DFT results

[PBEsol ΔSCF on r²SCAN+rVV10 geometries] hydroxylated monoclinic HfO2(-111) surface (2.3 terminal OH/nm², 2.3 bridging OH/nm²), surface Hf atom (bonded to 6 O, and to F of the adsorbate; 1.6 Å below the adsorbate-free surface's top heavy atom) beside intact adsorbed SiMe3F, 0.76 nm⁻² coverage (remark: its lab check passed, but had no case like this; its calibration, in a metal, may not carry over; at best metastable, as a reacted form is lower; less sure for a transition metal in a compound): core-level Hf 4f7/2 binding energy (from the vacuum level of the adsorbate-free surface, calibrated to one measured line) = 21.31 eV